DFT results

compound & space group & system & functional & remark & result \\
\hline
Si$_{0.5}$Ge$_{0.5}$(100) 2×1 with a single F bonded to each dimer atom & - & etch step (*Si)SiF3 + F(g) → *Si• + SiF4(g) (F• breaking the last Si-Si back bond; once the site has reacted with 2 F2), site where one silicon atom initially binds three fluorine atoms at 1.56, 1.58 and 1.59 Å and a second silicon at 2.34 Å, in-plane cell area 1.22 nm² & HSE06-D3(BJ)//r2SCAN+rVV10 with a ωB97M-V cluster correction & not checked against measurements; its electronic state is in doubt; one random arrangement of the alloy & reaction energy (from the separated reactants to the adsorbed products, before desorption) -4.65 eV \\
tetragonal SrTiO3 & I4/mcm & vanadium (V, which isn't a vacancy) on Ti's site, charge 0, spin 1/2, about C1 symmetry, nucleus: V with 6 O at 1.75 to 2.02 Å, part of the defect and with the most spin & DD-PBE0 on HSE06 geometries & transition-metal guests' couplings missed their lab check; some of the distortion may be the host's own; the orbital term is left out, and may be large & isotropic ⁵¹V hyperfine coupling a -122 MHz; axial ⁵¹V hyperfine coupling b (A∥ = a + 2b) -104 MHz \\